Calculated properties

DFT (PBEsol) run on Ge-segregated Mo(110)/Ru(0001) coincidence interface, one solute atom per 1.05 nm², matched at 15:16 surface cells, rotated by 24.7°, Ru strained by 3% and 0.9% (remark: the same calculation in r2SCAN missed its lab check; an idealized interface, with no sites tried inside the Ru) finished: effect of solute on work of separation, per solute atom, Rice-Wang (positive = cohesion-enhancing, negative = embrittling), Ru-side fracture surface carrying the solute = -0.56 eV
hybrid DFT (HSE06) run on GaAs, Ga-site Mg complexed with an As vacancy defect, charge +1, spin 1/2, about C3v symmetry, nucleus: Ga with 3 As at 2.42 to 2.43 Å, with the most spin, mean of 3 alike (remark: this charge is never the stable one; not fully relaxed) finished: spin-up minus spin-down electron count in the atom's Voronoi cell = 0.183 electrons, PAW-sphere s spin population of the atom = 0.006 electrons, site-projected net spin of p character (PAW sphere) = 0.072 electrons, d-orbital spin population in the atom's PAW sphere = 0.002 electrons
r2SCAN on HSE06 geometries run on alpha-Al2O3 [R-3c], Al-site Y complexed with Al-site Y, charge -1, spin 1/2, about C1 symmetry, nucleus: O with 2 Al at 1.79 to 1.94 Å and 2 Y at 2.08 to 2.18 Å, 2.08 Å from the atom with the most spin finished: ¹⁷O quadrupole coupling constant = -4.32 MHz, spin-up minus spin-down electron count in the atom's Voronoi cell = 0.062 electrons
r2SCAN on r2SCAN+rVV10 geometries run on Si-doped γ-InSe (space group R3m), 6.25% Si on the In sublattice, 1.1×10²¹ cm⁻³, bulk layered crystal, periodic array of neutral dopants, site beside 3 Se and 1 In (in its layer's upper half, along z), at the undoped r2SCAN+rVV10 lattice, site symmetry 3m, no spin-orbit coupling (remark: the same calculation in HSE06 missed its lab check; another form is close in energy, and other methods may prefer it; the sampled k-points may miss some valleys) finished: optical band gap widening (undoped host, same electron concentration, jellium background) = 0.974 eV, optical mass m_opt with the donors replaced by host atoms and jellium at the same free-electron count = 0.402 m_e, unscreened plasma energy ħω_p of the undoped host at the same electron density in jellium = 1.91 eV
harmonic transition-state theory on optB88-vdW//rev-vdW-DF2 run on O3* → O2* + O* on Ru(10-15) with 8.9 × 10¹⁴ O atoms/cm² present beforehand, 1.35 nm² cell (remark: the same calculation in rev-vdW-DF2 missed its lab check on clean surfaces' barriers; the layer rearranges into a higher form than its reference, and a lower one may exist; the search may have missed a lower arrangement of the layer; the barrier may be far too high, as the top wasn't joined to the reactant; no saddle, as the path falls straight to the products) finished: base-10 logarithm of the per-site reverse rate constant in s⁻¹ at 300 °C and unit coverages = -9.7
rev-vdW-DF2//r2SCAN+rVV10 run on β-Si3N4(0001) surface with 6.0 OH groups and 6.0 NH groups per nm², etch step (*N)SiF3 + HF(g) + H2O(g) → *NH + H2O(g) + SiF4(g) (HF breaking the last Si-N back bond, with H2O as the proton's relay; once the site has reacted with 2 HF), 1.50 nm² cell (remark: r2SCAN+rVV10 missed its lab check on barriers; the adsorbed state has already changed a bond; the reference surface relaxed to a lower form; the surface is metastable, as it has a lower form) finished: energy barrier from the adsorbed reactants to the transition state = 1.26 eV
DFT (r2SCAN) run on amorphous In-Ga-Zn oxide (In:Ga:Zn = 1:4:1), O atom (bonded to 2 Ga and 1 Zn; 3.50 Å from the defect) at interstitial H (charge +1; as a hydroxyl; nearest metals Ga at 2.4 Å, Ga at 2.6 Å, In at 2.6 Å, Zn at 2.8 Å and In at 3.3 Å) (remark: such values missed their lab check; a learned potential made the glass; includes a lasting rearrangement of the glass) finished: ¹⁷O QCC (C_Q) = 3.03 MHz, EFG asymmetry parameter η = 0.62
DFT (r2SCAN) run on TiSi2 [Fddd], P interstitial, another low site, P takes a site of Si and pushes that atom out, P next to 5 Ti and 6 Si, host Si displaced off the lattice sites, 0.00 Å from the nearest ideal Si site (remark: not checked against measurements; the lowest interstitial has a host atom off its site, which may take a high barrier to reach) finished: ZPE-uncorrected site energy measured from the r2SCAN-preferred phosphorus site (coordination of 5 Ti and 9 Si, host silicon displaced off the lattice sites) = 0.00 eV
PBEsol with a finer k-mesh on r2SCAN+rVV10 geometries run on Mo(110)/w-Al0.67Sc0.33N(0001)/Mo(110) capacitor in short circuit, 8 cation planes thick, ordered alloy with zigzag chains of the rarer cation, bcc Mo strained to fit the film, single domain, with Y in place of all the outermost cations at its top interface (remark: not checked against measurements; an interface reacted; an energy is sensitive to spin) finished: ΔE (Pup state minus P_down state) = 0.34 J/m²
r2SCAN+rVV10 run on single Ru adatom on bare rutile TiO2(110) (remark: depends on the slab's thickness) finished: shortest distance to an O atom at the transition state of the lowest-barrier hop = 1.97 Å, hTS of the easiest hop (zero at the clean surface's outermost atom) = 0.34 Å, q_Bader at the saddle point of the easiest hop = 0.45 e, size of the adatom's Hirshfeld spin moment at the activated state of the easiest hop = 0.00 μB
DFT (r2SCAN) run on In-Ga-Zn oxide (amorphous, 2:1:3 metal atomic ratio), O atom (bonded to 3 Zn; to 1 Ga and 3 Zn without the defect; 2.64 Å from the defect) at interstitial H (charge -1; as a hydroxyl; nearest metals Zn at 2.4 Å, Ga at 2.4 Å, In at 2.6 Å, In at 2.8 Å and Zn at 3.0 Å) (remark: such values missed their lab check; a learned potential made the glass; metals trap two of the electrons, and in HSE06 such forms are almost never as stable as charge +1) finished: ¹⁷O QCC (C_Q) = 5.86 MHz, EFG asymmetry parameter η = 0.12
binary-encounter-Bethe (BEB) theory on Hartree-Fock orbitals with an ωB97M-V threshold run on gaseous GeH2Br2, name: dibromogermane (remark: this method missed its lab check) finished: peak value of the total electron ionisation cross-section Q_ion = 11.8 Å²
rev-vdW-DF2 run on clean Mo(110), band of the bend of SiH bonded to three Mo (the higher in wavenumber of 2 such; one mode per cell) at the reacting site before the step SiH3* → SiH2* + H* (earlier: SiH4 dissociates at its bond to H), 1.1 nm² cell (remark: not checked against measurements) finished: IR intensity per cell with the field normal to the surface = 0.0 km/mol
HSE06 on r2SCAN geometries run on Rh atom inserted into amorphous Ta2O5, charge 0, mean over cells' lowest sites (remark: not checked against measurements; a learned potential made the glass) finished: solution energy relative to an isolated Rh atom = -2.23 eV
rev-vdW-DF2 run on α-cristobalite SiO2(101) with a single-silanol density of 4.9 nm⁻², band of the Si-O stretch of OH bonded to Si (one mode per cell) at the reacting site after the step B-O-H* + Hf(NMe2)4 → B-O-Hf(NMe2)3* + HNMe2 (earlier: BCl3 binds at O-H and loses Cl as HCl, then H2O replaces the grafted group's Cl with OH, releasing HCl (twice)), 1.6 nm² cell (remark: such values missed their lab check in r2SCAN+rVV10; the product may have lower forms) finished: band position (harmonic approximation) = 949 1/cm
RPBE//rev-vdW-DF2 run on breakdown of Hf(HI)NI already adsorbed on Hf/N-terminated HfN(100) into HfNI* and HI* (remark: a lower path, on which other bonds change too, may exist; freeing the products takes more than this barrier; the saddle is mainly another motion than the bond's breaking; a reactant or product has no intact minimum) finished: ETS − EIS, with the adsorbed reactant as initial state = 0.28 eV
DD-PBE0 on HSE06 geometries run on beta-Ga2O3 [C2/m], Ga-site Fe complexed with Ga-site Li, charge -1, spin 2, on the Ga site with 4 O at a mean 1.84 Å and the Ga site with 6 O at a mean 2.00 Å, about C1 symmetry, nucleus: O with 3 Ga at 1.86 to 2.07 Å and 1 Fe at 2.12 Å, 2.12 Å from the atom with the most spin finished: isotropic part of the ¹⁷O hyperfine tensor = -9.75 MHz, axial component of the ¹⁷O hyperfine tensor, (A∥ − A_iso)/2 = -2.59 MHz, ¹⁷O quadrupole coupling constant = -2.30 MHz, spin-up minus spin-down electron count in the atom's Voronoi cell = 0.048 electrons
r2SCAN with HSE06 band edges run on C-type La2O3, La-site Pd, on the 8a site with 6 O neighbours at a mean 2.45 Å (remark: less sure for a partly filled d or f shell; r2SCAN misplaces the host's 4f levels; the host's gap may be too narrow) finished: charge-state transition level (+/2+) referenced to the VBM = 0.62 eV, charge-state transition level (+/2+) under the CBM = 4.30 eV
hybrid DFT (HSE06) run on ordered AlSb0.125As0.875 [F-43m], As-site Br, an ordered alloy, on the 24g site with 4 Al neighbours at a mean 2.47 Å finished: Br–Al nearest-neighbour bond length for charge +2 = 2.71 Å, Br displacement from the ideal lattice site, charge state +2 = 0.04 Å, Br–Al nearest-neighbour bond length for charge 0 = 2.50 Å, Br displacement from the ideal lattice site, charge state 0 = 0.88 Å
HSE06 on r2SCAN geometries run on amorphous In-Ga oxide (In:Ga = 2:1), O atom (bonded to 2 In and 1 Ga; 3.66 Å from the defect) at an O vacancy (charge +2; the missing O was bonded to 3 In and 1 Ga; nearest metals Ga at 1.8 Å, In at 2.1 Å, In at 2.1 Å, In at 2.6 Å and Ga at 3.8 Å) (remark: such values missed their lab check; a learned potential made the glass; includes a lasting rearrangement of the glass) finished: ¹⁷O QCC (C_Q) = 5.79 MHz
transition-state theory with Eckart tunneling on CCSD(T)//ωB97X-D3(BJ) run on protolysis reaction AlCl3(g) + CH3C(O)OH(g) → Al(CH3C(O)O)Cl2(g) + HCl(g) (remark: the same calculation in ωB97M-V missed its lab check on rates; overstated, as the saddle lies below the reactants) finished: log10(k∞/cm³ molecule⁻¹ s⁻¹) at 100 °C = -10.1, log10(k∞/cm³ molecule⁻¹ s⁻¹) at 200 °C = -10.9, log10(k∞/cm³ molecule⁻¹ s⁻¹) at 300 °C = -11.4, log10(k∞/cm³ molecule⁻¹ s⁻¹) at 400 °C = -11.7
r2SCAN+rVV10 run on BPSG (Si28B6P4O75 model, Si:B:P = 14:3:2), reaction Si-O + HCl → Si-Cl + H-O of one molecule with one Si-O bond, at one 1.6 Å bond picked as typical, with the attacked Si bonded to 4 O, and the leaving O to 2 Si at an angle of 138° to the bond (remark: not checked against measurements; the glass is a bond-switching model) finished: reactant complex energy with respect to the isolated molecule and the empty glass = -0.46 eV
rev-vdW-DF2 run on CHC* → CH* + C* on Rh(100) (remark: not checked against measurements) finished: ΔEr (each adsorbed species calculated separately) = -0.84 eV
DFT (r2SCAN) run on gallium on the aluminum site near the interface of a-Al2O3 on a-InGaZnO4, 0.4 Å into the amorphous Al2O3 from interface 2, at a site bonded to 4 O (remark: one site in one model; shallow levels aren't counted) finished: thermodynamically stable charge state for all Fermi levels in the gap of amorphous InGaZnO4 = 0.00 e
DFT (r2SCAN) run on In-Ga-Zn oxide (amorphous, 3:1:1 metal atomic ratio), O atom (bonded to 2 In and 2 Ga; to 1 In and 2 Ga without the defect; 2.76 Å from the defect) at an O vacancy with one H 2.8 Å away (charge -1; as H on metal; the missing O was bonded to 3 In; the metals nearest to the vacant site are In at 1.6 Å, In at 1.8 Å, In at 2.3 Å, In at 3.2 Å and Ga at 3.6 Å) (remark: such values missed their lab check; a learned potential made the glass; it may ionize in a larger cell; metals trap two of the electrons, and in HSE06 such forms are almost never as stable as charge +1) finished: ¹⁷O QCC (C_Q) = 2.86 MHz, EFG asymmetry parameter η = 0.87
RPBE on r2SCAN geometries run on Zn at an Ni site in a-Ni50Zr50, mean over sites (remark: not checked against measurements; a learned potential made the glass; only 2 sites gave a value) finished: substitutional energy with respect to bulk zinc and bulk nickel = 0.73 eV
r2SCAN+rVV10 run on a shorted capacitor of tetragonal (P4mm) PbTiO3 (001) on SrO-ended SrRuO3(001) and under SrO-ended SrMoO3(001), 17 cation planes thick, ending in TiO2, cubic perovskite SrRuO3 and cubic perovskite SrMoO3 strained to fit the film, abrupt single-domain model, polarized away from the top interface, planes counted from the interface that the polarization points away from (remark: not checked against measurements) finished: N(EF) in cation plane 7 = 2.6e-06 per eV per cation, N(EF) in cation plane 8 = 2.2e-05 per eV per cation, N(EF) in cation plane 9 = 0.00013 per eV per cation, N(EF) in cation plane 10 = 0.00021 per eV per cation, N(EF) in cation plane 11 = 0.012 per eV per cation, N(EF) in cation plane 12 = 0.0015 per eV per cation
PBEsol on HSE06 geometries run on GaN, Ga-site Al complexed with Ga-site Zn, charge 0, spin 1/2, about C1 symmetry, nucleus: Ga with 4 N at 1.93 to 1.96 Å, 1.95 Å from the atom with the most spin, the 3rd highest in isotropic coupling's size of 3 such (remark: the isotropic part lacks core polarization) finished: gallium-69 contact hyperfine constant = -44.7 MHz, ⁶⁹Ga anisotropic hyperfine parameter b (A∥ = a + 2b) = 1.69 MHz
ωB97X-D3(BJ) run on the transition state of the gas-phase abstraction Ta(CH3O)5 + O → Ta(CH3O)4(HCHO) + OH, triplet path finished: magnitude of the imaginary vibrational frequency = 1039 1/cm, tantalum–oxygen interatomic distance for the additional bond joining the reactants = 2.11 Å, order of the additional tantalum-oxygen bond between the two reacting species from Mayer analysis = 0.65, additional inter-reactant O–O bond distance = 2.15 Å, Mayer bond order of the additional O–O bond between the two reactants = 0.35, Σq_Hirshfeld (atoms of reactant 1) = 0.17 e
LAK on r2SCAN geometries run on In-Zn-O in the amorphous phase (In:Zn at. ratio 1:5), O atom (bonded to 1 In and 3 Zn; to 1 In and 2 Zn without the defect; 3.79 Å from the defect) at an O vacancy (charge +2; the missing O was bonded to 2 In and 2 Zn; nearest metals Zn at 2.3 Å, Zn at 2.4 Å, In at 2.4 Å, In at 2.7 Å and Zn at 2.9 Å) (remark: such values missed their lab check; a learned potential made the glass) finished: ¹⁷O QCC (C_Q) = 4.26 MHz
hybrid DFT (HSE06) run on MgZnO2 [Pmc21], Cd on Zn's site, an ordered alloy, with the pure elements as reservoirs (remark: not checked against measurements) finished: formation energy ΔEf with the Fermi level at the center of the bandgap = 1.34 eV, stable charge state q at midgap EF = 0.00 e, formation energy at the VBM for charge state 0 = 1.34 eV
DFT (r2SCAN) run on Si [Fd-3m], Tl_Si at a Lomer edge dislocation, Burgers vector 1/2⟨110⟩, line along ⟨110⟩, glide plane (001), core structure: 5/7 ring, one defect per 15.4 Å of line (remark: this method missed its lab check; the crystal between the cell's cores is strongly sheared) finished: binding energy to the dislocation (positive = attractive) at a Fermi level 0.21 eV above the VBM = 1.56 eV, binding energy to the dislocation (positive = attractive) at a Fermi level 0.54 eV above the VBM = 1.56 eV